Calculated properties

With ωB97M-V//ωB97X-D3(BJ), we obtain for the gas-phase dissociation ZnMe(SH)⁻ → Zn(SH) + CH3⁻ (remark: not checked against measurements) a reaction energy for dissociation at 0 K of 3.12 eV. Calculations on the reaction [C4H10O3P]* + Ru(PhEt)(Et-chd) → [C4H10O3P]Ru(PhEt)* + Et-chd (Ru(PhEt)(Et-chd) = (1-ethyl-1,4-cyclohexadiene)(ethylbenzene)ruthenium) at a full inhibitor layer of butylphosphonic acid (bound by BuPO3H2 + OH* → PC4H10O3* + H2O; 0.7 per nm²) on amorphous SiO2 with a methylated surface, used as a model of SiOCH, having 2.8 Si-CH3 and 1.4 OH per square nanometer (surface cell area 1.45 nm²) with optB88-vdW//r2SCAN+rVV10 (remark: not checked against measurements; one patch of a glass that a learned potential made; the slab may have a lower form) yield a ΔE, separated reactants → separated products of 2.35 eV. With scalar-relativistic r2SCAN, we obtain for a pair of neutral Li and Ge atoms in vacuum (lowest electronic state found, relative to the separated-atom limit) (remark: not checked against measurements) an interaction potential at an internuclear distance of 0.3 Å of 794.3 eV, an interaction potential at an internuclear distance of 0.35 Å of 552.0 eV, an interaction potential at an internuclear distance of 0.4 Å of 400.9 eV, an interaction potential at an internuclear distance of 0.45 Å of 299.7 eV, an interaction potential at an internuclear distance of 0.5 Å of 227.2 eV and an interaction potential at an internuclear distance of 0.6 Å of 132.4 eV. With r²SCAN, we obtain for the hcp Ru(0001) / D023 Al3Zr(114) junction (stack order bottom → top, 28:3 coincidence-lattice match, strained by at most 1.1%, twist angle 13° between consecutive crystals' close-packed rows) (remark: this method missed its lab check; an idealized interface) an adhesion work of Al3Zr atop Ru of 3.85 J/m². Calculations on a Si atom (bonded to 1 H at 1.61 Å and 3 Si at 2.35 to 2.37 Å; bonded to the added H; 1.5 Å into the Si from the interface) at interstitial H (charge +1; 0.7 Å into the Si from the interface) in a stack of SiO2 on Si(111) with HSE06 (remark: one small model of the interface) yield a Si IAO charge (ground state) of 0.10 e. Calculations on ruthenium diffusing by the vacancy mechanism in zirconium nitride (ZrN) (Fm-3m) (on the Zr sublattice, in a pair with one Zr vacancy) with r²SCAN (remark: this method missed its lab check; a lower path may be missing) yield an activation energy of diffusion at a fixed vacancy concentration of 2.53 eV. Calculations on nitrogen incorporated in place of oxygen in an amorphous oxide of In, Ga and Zn in the atomic ratio 1:4:1 (parent site O, CN = 3: Ga (1.82 Å), Zn (1.96 Å), In (2.08 Å)) with HISS (remark: a learned potential made the glass; not checked against measurements, and a related check on crystals missed; a single hole may be bound too weakly; one site in one model) yield a donor ionization energy (+/0) of 1.80 eV, a charge-state transition level (0/-) under the CBM of 0.73 eV, a charge-state transition level (+/0) referenced to the VBM of 1.91 eV and an acceptor ionization energy (0/-) of 2.97 eV. With HSE06, we obtain for a near-interface H interstitial at Al2O3 on GaN(0001) (a-Al2O3 on Ga-face GaN(0001), interface 1, 3.7 Å into the a-Al2O3, 1 O neighbours for q = +1, 1 Al for q = -1) (remark: one site in one model) a net spin polarization N↑ − N↓ in charge state -1 of 0.00 μB, a d_min of the H atom (bond to Al, q = -1) of 1.686 Å and an atomic charge of H in the intrinsic atomic orbital basis, charge state -1 of -0.29 e. With r²SCAN, we obtain for S substituting for Al at the Σ3 (112)[1-10] symmetric tilt grain boundary in CsCl-type NiAl (most stable site, one solute atom per 0.80 nm²) a solute-to-nearest-Ni distance for the S solute of 2.22 Å, a solute-to-nearest-Al distance for the S solute of 2.60 Å, a Bader charge of the sulfur solute of -0.96 e and a Voronoi cell volume of the S solute of 11.7 Å3. Calculations on interstitial F at the Σ11 (113)[1-10] symmetric tilt grain boundary in L12 Al3Sc (0.9 solute atoms per nm²) with PBEsol + Landauer transport (remark: the same calculation in r2SCAN missed its lab check on pure metals' clean boundaries; may not be converged) yield a RA_doped − RA_clean of -0.16 fΩ m², a resistance-area product of 1.56 fΩ m², a mean electron reflection probability of 47.2 % and a Landauer conductance per unit area of 0.3033 ×10¹⁵ S/m². With transition-state theory on RPBE//r2SCAN+rVV10, we obtain for the etch step *TaOF2 + *F → TaOF3(g) (the Ta is an adatom, and takes F from the terrace) on Ta(110) with 0.8 F per nm² on its terrace (1.23 nm² cell) (remark: not checked against measurements; a higher saddle may lie on the way; its electronic state is in doubt; the products lie above the transition state) a log10 k for crossing the barrier at 25 °C (k in s⁻¹) of 2.7, a log10 k for crossing the barrier at 250 °C (k in s⁻¹) of 6.9 and a log10 k for crossing the barrier at 600 °C (k in s⁻¹) of 9.1. With PBEsol ΔSCF on HSE06 geometries, we obtain for the mean line of the regular N atoms inside the Al0.25Ga0.75N in a stack of polar-oriented Al0.25Ga0.75N with Si3N4 overlayers (remark: one small model of the interface) a N 1s BE referenced to the Al0.25Ga0.75N VBM (calibrated to a single experimental peak) of 395.91 eV. Calculations on CH4(ads) → CH3(ads) + H(ads) on Ir(111) at an I precoverage of 5.8 nm⁻² (supercell area of 1.03 nm²) with RPBE//rev-vdW-DF2 (remark: the reactant is unbound in this method, so this means little) yield an E_TS − E_IS, with the adsorbed reactant as initial state of 1.32 eV. With rev-vdW-DF2//r2SCAN+rVV10, we obtain for the reaction Si2H6(g) → Si2H5* + H* (dissociative adsorption) at facing atoms of two dimer rows (bare Si and bare Si) on clean Si(001)-2×1 (2.36 nm² cell) (remark: r2SCAN+rVV10 missed its lab check on barriers; a state with two lone dangling bonds may have a lower, spin-polarized form; the saddle may be that of another motion) an activation barrier relative to the adsorbed state of 0.03 eV, a ΔE_TS with reactants at infinite separation as reference of -0.58 eV, a reverse activation barrier E_a(rev) of 1.34 eV and an energetic span δE, max(E_j − E_i) with state j after state i of 0.03 eV. Calculations on an unsupported ultrathin film of alpha-phase Al2O3 (corundum, R-3c) consisting of 6 cation layers parallel to (11-20) (reference cell for hkl: 4.8 × 4.8 × 13.0 Å, O → NH substitutions per face: 2 per 36 Å²) with LDA on r2SCAN+rVV10 geometries (remark: not checked against measurements) yield a γ_surf (mean of both faces, relative to the crystal and free NH3 and H2O at 0 K) of 3.04 J/m², an energy relative to the bulk α (corundum, R-3c) phase and free NH3 and H2O at 0 K of 562.0 meV per cation and an E(products) − E(reactants) per O replaced by NH when the bare slab reacts with NH3 and liberates H2O of 0.705 eV. Calculations on the gas-phase dissociative electron attachment e⁻ + GeH2Et2 → GeHEt2 + H⁻ with r2SCAN-D4//ωB97X-D3(BJ) (remark: not checked against measurements) yield a thermochemical onset at 0 K of 2.80 eV. With RPBE on rescaled rev-vdW-DF2 geometries, we obtain for P substituting for one Ru atom at a depth of 1.3 Å in Al-terminated RuAl(100) (remark: the same calculation in rev-vdW-DF2 missed its lab check on pure metals; run without spin, though it may be magnetic; metastable, as the impurity lies over 1 eV lower away from the site) a substitution energy of P for Ru (P referenced to gas-phase PH3 minus 3/2 H2, Ru to solid Ru) of 1.71 eV and a segregation energy relative to the equivalent site 4.3 Å below the surface (negative if this site is favored) of 0.51 eV. Calculations on a pair of neutral Na and Te atoms in vacuum (lowest electronic state found, relative to the separated-atom limit) with scalar-relativistic LDA (remark: not checked against measurements) yield an interaction potential at an internuclear distance of 1.3 Å of 26.58 eV, an interaction potential at an internuclear distance of 1.4 Å of 17.98 eV, an interaction potential at an internuclear distance of 1.5 Å of 12.19 eV, an interaction potential at an internuclear distance of 1.6 Å of 8.131 eV, an interaction potential at an internuclear distance of 1.8 Å of 3.073 eV and an interaction potential at an internuclear distance of 2 Å of 0.381 eV. With r2SCAN + transition-state theory, we obtain for H_i defect in amorphous In-Zn oxide, cation ratio In:Zn = 2:1 (sample #3, 168 atoms) (remark: a learned potential made the glass; the activation energy is too high, to judge by measurements) a log10 D (cm²/s) at 100 °C, q = +1 of -22.8, a log10 D (cm²/s) at 200 °C, q = +1 of -18.5, a log10 D (cm²/s) at 300 °C, q = +1 of -15.6 and a log10 D (cm²/s) at 400 °C, q = +1 of -13.5. Calculations on the reaction TiI4* → TiI3* + I* on Al-terminated γ-TiAl(110) with rev-vdW-DF2 (remark: this method missed its lab check; DFT didn't follow the whole path) yield an E_TS relative to the gas-phase reactant of -0.86 eV. With HSE06-D3(BJ)//r2SCAN+rVV10, we obtain for the reaction Si3H8(g) → SiH(SiH3)2* + H* (dissociative adsorption) at the two atoms of one dimer (bare Ge and bare Ge) on bare germanium (001) wafer surface, 2×1 reconstructed (2.56 nm² supercell) (remark: r2SCAN+rVV10 missed its lab check on barriers) an activation barrier relative to the adsorbed state of 0.64 eV, a ΔE_TS with reactants at infinite separation as reference of -0.42 eV, a reverse activation barrier E_a(rev) of 1.89 eV and an energetic span δE, max(E_j − E_i) with state j after state i of 0.64 eV. Calculations on the gas-phase reaction Al(N(CH3)2)2F → AlH(N(CH3)2)F + CH3NCH2 with PBE0-D3(BJ) (remark: not checked against measurements) yield a reaction enthalpy at 298 K of 173.4 kJ/mol and a ΔS_rxn (298 K, 1 bar) of 170 J/(mol K). Calculations on a Zn atom (neighbours O at 1.90, 1.92 and 1.94 Å; nearest metal Ga at 2.69 Å; 5.12 Å from the defect) at an O vacancy holding one H (charge 0; as H on metal; the missing O was bonded to 3 In and 1 Ga; nearest metals In at 2.2 Å, Ga at 2.5 Å, In at 2.7 Å, In at 2.9 Å and Zn at 3.4 Å) in a-InGaZnO (In:Ga:Zn = 5:1:6) with HSE06 on r2SCAN geometries (remark: not checked against measurements; a learned potential made the glass; it may ionize in a larger cell; the isotropic part lacks core polarization; this form is never the stable one in HSE06) yield an isotropic HFCC of ⁶⁷Zn of 151 MHz, a ⁶⁷Zn hyperfine coupling A_xx (smallest-magnitude principal value) of 139 MHz, a ⁶⁷Zn HFC tensor principal value of intermediate magnitude of 141 MHz and a largest-magnitude principal component of the zinc-67 hyperfine interaction of 173 MHz. Calculations on the reaction N-H* + MoO2Cl2 → N-MoO2Cl* + HCl at a full inhibitor layer of hexafluoroacetylacetone (enol) (bound by Hhfac + NH2* → C5HO2F6* + NH3; 1.7 per nm²) on amorphous Si3N4, surface groups: 4.3 NH2/nm² + 4.3 NH/nm² (10 Pa gas pressure, 1.16 nm² cell) with transition-state theory on r2SCAN+rVV10 (remark: not checked against measurements; its edge-sharing tetrahedra may be unusually reactive; one patch of a glass that a learned potential made; the slab has a lower form; with estimated vibrations) yield an Arrhenius activation energy of the reaction from the adsorbed state at 400 °C of 0.82 eV, a base-10 logarithm of the Arrhenius A factor for reaction from the adsorbed precursor state in s⁻¹ at 400 °C of 11.4, a decadic logarithm of the rate coefficient in s⁻¹ for reaction out of the adsorbed state at 400 °C of 5.2, a log k_b (base 10, backward reaction, s⁻¹) at 400 °C of 10.4 and a log10 of the reaction probability at 400 °C of -8.7. Calculations on an In atom (bonded to 4 O and 1 H; to 5 O without the defect; 2.05 Å from the defect) at an O vacancy holding one H (charge +1; as H on metal; the missing O was bonded to 2 In and 2 Zn; nearest metals Zn at 1.8 Å, Zn at 1.9 Å, In at 2.0 Å, In at 2.6 Å and In at 3.7 Å) in a-InGaZnO (In:Ga:Zn = 4:2:3) with r²SCAN (remark: such values missed their lab check, which had only other elements; a learned potential made the glass; the sign means little, as η is near 1) yield a ¹¹⁵In quadrupolar coupling constant C_Q of -333 MHz and an electric field gradient asymmetry parameter of 0.91. Calculations on interstitial O near the a-SiO2/a-InGaZnO4 interface (model 2) (in amorphous InGaZnO4, 1.1 Å from interface 2, coordinated by 2 In and 1 Zn in charge state +2 and by 2 In and 1 Zn in charge state -2) with TASK (remark: one site in one model; the defect moves or rebonds away from this site; not converged with the cell's size; the same calculation in HSE06 missed its lab check) yield a U_eff (q = 0) of 1.14 eV and a U_eff (q = -1) of -1.00 eV. With PBE0-D3(BJ)//ωB97X-D3(BJ), we obtain for the gas-phase oxygen transfer Ir(acac) + N2O → IrO(acac) + N2 (acac: acetylacetonate) (remark: the same calculation in ωB97M-V missed its lab check on transition metals' reaction enthalpies; strong spin-orbit coupling is left out) an enthalpy of reaction at 298 K of -304.1 kJ/mol. With r2SCAN+rVV10 on rev-vdW-DF2 geometries, we obtain for one nickel atom on an unsupported 1H-NbS2 monolayer with a pair of sulfur vacancies stacked directly above one another in the two faces (remark: this method missed its lab check; noisy, as this method makes the sheet falsely magnetic) a binding strength at the deepest site, measured from the isolated atom (positive if bound) of 4.55 eV, a saddle-point energy for permeation relative to the free atom of -3.57 eV, a most favorable site energy, adatom on the perfect sheet as reference of -0.39 eV and an energy at the top of the pass-through path measured from the adatom state on the pristine monolayer of 0.60 eV. With B2GP-PLYP-D3(BJ)//ωB97X-D3(BJ), we obtain for the gas-phase dissociative ionization e⁻ + PH2(OtBu) → PH2 + OtBu⁺ (rearranged) + 2 e⁻ (remark: not checked against measurements) a thermochemical onset at 0 K of 9.16 eV. With LAK on r2SCAN geometries, we obtain for an In atom (neighbours O at 2.09, 2.12, 2.19, 2.19, 2.25 and 2.29 Å; nearest metal Ga at 2.77 Å; 2.64 Å from the defect) at interstitial H (charge 0; as H on metal; nearest metals Zn at 1.7 Å, In at 2.6 Å, In at 2.7 Å, Zn at 3.0 Å and Ga at 3.0 Å) in amorphous In-Ga-Zn oxide (In:Ga:Zn = 3:1:2) (remark: a learned potential made the glass; the structure isn't a minimum in HSE06; this form is never the stable one in HSE06) a local s spin magnetization inside the PAW sphere of -0.003 electrons, a p-projected spin density integrated over the atomic PAW sphere of -0.003 electrons and a local d spin magnetization in the PAW sphere of 0.000 electrons. With r²SCAN, we obtain for gallium- and scandium-doped Pca2_1 ZrO2 with the two dopants on 3.12% and 3.12% of the cation sites respectively and 1.56% of the O sites vacant for charge compensation (σ = 0, Zr30GaScO63 SQS (one configuration), homogeneous P reversal through Pbcm, O anions traversing the metal planes) (remark: the same calculation in r2SCAN+rVV10 missed its lab check; real films switch at far lower fields) an intrinsic coercive field for forward switching, from the steepest slope of the energy path of 13.9 MV/cm and an intrinsic coercive field from the maximum slope of the switching path, backward of 13.7 MV/cm. Calculations on chromium-doped zinc blende AlN, 33.3 at.% on the cation sublattice (σ = 0, single SQS configuration, Al32Cr16N48) with r2SCAN+rVV10 (remark: an electronic state is unsure) yield a mean net Bader charge of Al of 2.49 e, a mean net Bader charge of Cr of 1.52 e and a mean net Bader charge of N of -2.17 e.